Calculated properties

double perovskite Ba2CuOsO6 by DFT-r2SCAN → net magnetization 0.15 μB per atom
MoCo2Al (No. 225) by DFT-PBEsol → net magnetization 0.62 μB per atom
SrNiSb2O6 (No. 146) by DFT-HSE06 → net magnetization 0.20 μB per atom
Fe2TlTe3 (No. 63), AFM ↑↑↓↓ by DFT-HSE06 → net magnetization 0.00 μB per atom
Fe5PtNi2 (I4/mmm) by AM05 → net magnetization 1.84 μB per atom
Mn3Co4Pt3 (P3m1) by vdW-DF2 (remark: doubtful: the run may have ended in a false, metastable or unconverged electronic or spin state) → net magnetization 1.04 μB per atom
Hf3Mn3Ru4Ir2 (No. 123) by r2SCAN-L → net magnetization 0.97 μB per atom
FeCo2Al4 (No. 139) by PBEsol+SOC → net magnetization 0.03 μB per atom
Fe5Ni4Si3 (C2/m) by DFT-PBEsol → net magnetization 0.79 μB per atom
YCoF6 (No. 148) by PBEsol+SOC → net magnetization 0.50 μB per atom
MnCo4Pd4 (I4/mmm) by DFT (LDA) → net magnetization 1.26 μB per atom
FeNiHf2O6 (R3) by LDA+U → net magnetization 0.60 μB per atom
ZrVO4 (No. 13), antiferromagnetic order between adjacent (001) planes by DFT-HSE06 → net magnetization 0.00 μB per atom
spinel MgV2O4 (Fd-3m) by DFT-r2SCAN (remark: not the ground state) → net magnetization 0.57 μB per atom
Ba2AgNiSb2 (No. 187) by DFT-r2SCAN → net magnetization 0.05 μB per atom
NiRh7Pd2 (No. 5), -0.8% equibiaxial strain in (001) by DFT-HSE06 (remark: doubtful: the cells may be in different spin or electronic states, so their differences needn't come from the stated change) → net magnetization 0.80 μB per atom